Calculations on the gas-phase protolysis Sn(OH)Cl + H2O → Sn(OH)2 + HCl with ωB97X-D3(BJ) yield a 298 K reaction entropy at 1 bar of -8.6 J/(mol K) and a zero-point energy correction to the reaction enthalpy of -6.5 kJ mol⁻¹. With PBEsol, we obtain for B diffusion along the coincidence interface of Rh(111) with Ti-terminated TiN(111) (matched at 16:13 surface cells, rotated by 13.9°, TiN strained by -0.4% and -0.4%) (remark: the same calculation in r2SCAN missed its lab check; an idealized interface) a Q ∥ [-101] (incl. any defect formation) of 2.03 eV, a Q ∥ [1-21] (incl. any defect formation) of 2.03 eV, an activation energy difference relative to bulk diffusion, along the easiest direction of -0.28 eV and an activation energy in the easiest direction minus the bulk value, plus the segregation energy of -0.60 eV. Calculations on tellurium-site fluorine (FTe) in sphalerite-type CdTe (charge +1, atom: Cd with 1 F at 2.22 Å and 3 Te at 2.82 to 2.89 Å, 2.2 Å from the defect) with HSE06 ΔSCF on r2SCAN geometries (remark: such values missed their lab check, which had only other elements) yield a change in cadmium 3d binding energy from its perfect-crystal value of 0.31 eV. Calculations on an O atom (bonded to 1 In and 3 Ga; to 1 In and 2 Ga without the defect; 3.44 Å from the defect) at interstitial H (charge -1; as a hydroxyl; nearest metals Zn at 2.3 Å, Zn at 2.4 Å, In at 2.6 Å, Ga at 2.6 Å and Ga at 2.7 Å) in amorphous 2:3:1 indium-gallium-zinc oxide with r2SCAN (remark: such values missed their lab check; a learned potential made the glass; metals trap two of the electrons, and in HSE06 such forms are almost never as stable as charge +1; includes a lasting rearrangement of the glass) yield a ¹⁷O C_Q of -2.05 MHz and an electric field gradient asymmetry parameter of 0.80. With LAK on r2SCAN geometries, we obtain for an O atom (bonded to 2 In and 2 Ga; 3.22 Å from the defect) at an O vacancy (charge 0; the missing O was bonded to 3 Ga; nearest metals Ga at 1.5 Å, In at 2.2 Å, Ga at 2.8 Å, Ga at 2.9 Å and Ga at 3.4 Å) in amorphous ternary oxide containing indium and gallium in a mole ratio of 1 to 2 (remark: such values missed their lab check; a learned potential made the glass) a ¹⁷O C_Q of 1.48 MHz. Calculations on the gas-phase dissociative ionization e⁻ + Nb(NMe2)2 → Nb(NMe2) + NMe2⁺ (rearranged) + 2 e⁻ with B2GP-PLYP-D3(BJ)//ωB97X-D3(BJ) (remark: not checked against measurements) yield a thermochemical threshold at 0 K of 9.43 eV. Calculations on an O atom (bonded to 1 In and 3 Zn at 1.94 to 2.24 Å) in amorphous In-Zn oxide (In:Zn = 1:3) (defect-free, quenched sample 5) with r2SCAN (remark: such values missed their lab check; a learned potential made the glass) yield a ¹⁷O C_Q of -2.54 MHz and an electric field gradient asymmetry parameter of 0.46. Calculations on thermal ALD of iridium on (211)-oriented iridium by sequential exposure to Ir(C2H4)2(acetylacetonate) and H2 (doses: 10 Pa for 2 s then 100 Pa for 10 s, with 5 s purges, acac: acetylacetonate) with a mean-field microkinetic model on rev-vdW-DF2 (worse than guessing on published processes) (remark: this model missed its lab check; every site acts as a step edge in the model; the model has no sink for the precursor's carbon, so any that stays limits growth; self-limited growth) yield a net growth per cycle (GPC) of Ir at 200 °C of 3.0 atoms/nm², a net growth per cycle (GPC) of Ir at 300 °C of 1.9 atoms/nm² and a net growth per cycle (GPC) of Ir at 400 °C of 1.7 atoms/nm². With r2SCAN+rVV10, we obtain for a shorted capacitor of tetragonal (P4mm) KNbO3 (001) between V(001) electrodes (17 cation planes thick, ending in KO, bcc V strained to fit the film, started as one domain, polarity named as it started, planes counted from the interface that the polarization points away from) (remark: not checked against measurements; the electrode is strained by up to 5.8%; the film split into two opposed domains, so its polarization and field are only means) a mean Bader charge per cation in cation plane 1 of 0.78 e, a mean Bader charge per cation in cation plane 2 of 2.78 e, a mean Bader charge per cation in cation plane 3 of 0.83 e, a mean Bader charge per cation in cation plane 4 of 2.83 e, a mean Bader charge per cation in cation plane 5 of 0.83 e and a mean Bader charge per cation in cation plane 6 of 2.83 e. With rev-vdW-DF2, we obtain for the bond scission of adsorbed SiH3CH3 that gives CH3* and SiH3* on the Si-terminated (110) surface of Mo5Si3 (remark: it probably has a faster way to split) a C-Si bond length in the transition state (breaking bond) of 2.32 Å, an absolute value of the transition-state imaginary frequency, frozen slab of 255 1/cm, a net Bader charge on the adsorbate in the activated complex of -0.64 e and a ZPE(TS) − ZPE(reactant state) of -0.06 eV. Calculations on an O atom (bonded to 2 Ga and 2 Zn at 1.90 to 2.05 Å) in amorphous ternary oxide containing gallium and zinc in a mole ratio of 1 to 2 (defect-free, quenched sample 6) with HSE06 on r2SCAN geometries (remark: such values missed their lab check; a learned potential made the glass) yield a ¹⁷O C_Q of 2.74 MHz. Calculations on the CH3NCHC(CH2)OH–NiSi(010) adsorption system (nickel/silicon surface termination, Miller indices in the b < a < c setting) with rev-vdW-DF2 yield a shortest C-Si distance (adsorbate C, surface Si) of 2.00 Å, a shortest N-Si distance (adsorbate N, surface Si) of 1.82 Å, a longest C-C bond length in the adsorbate of 1.48 Å, a d(C–O) in the adsorbate of 1.31 Å and a longest intra-adsorbate C-N bond length of 1.47 Å. With rev-vdW-DF2, we obtain for the reaction Al(N(CH3)2)* → Al* + N(CH3)2* on Al/Rh-terminated RhAl(110) precovered with 5.9 P per nm² (1.01 nm² cell) (remark: this method missed its lab check on clean surfaces' barriers; the barrier may be too high, as the path starts above the reactants' lowest state; the surface itself rearranges) a ΔETS relative to the clean surface (gas-phase reference for both) of -0.24 eV. With HISS, we obtain for interstitial H in amorphous In-Si-Zn oxide (In:Si:Zn = 3:1:2) (remark: a learned potential made the glass; not checked against measurements; some of its traps are shallow in r2SCAN, and may ionise in a larger cell) a σ over samples of E(+1/-1), each charge state at its most stable site of 0.19 eV. Calculations on the formation of the Fe(CO)3⁺/PF3⁻ ion pair in electron collisions with free Fe(CO)3(PF3) molecules with ωB97M-V//ωB97X-D3(BJ) (remark: not checked against measurements; far from the other functionals; a ground state's spin is unsure) yield a thermochemical threshold at 0 K of 8.28 eV. With r2SCAN, we obtain for the oxygen–cadmium complex (OP–CdGa) in 3C-GaP (charge -2, Cs symmetry, local vibrational mode: the only one) an isotopic shift in harmonic frequency when the defect's ¹⁶O is replaced by ¹⁸O of -33.4 1/cm.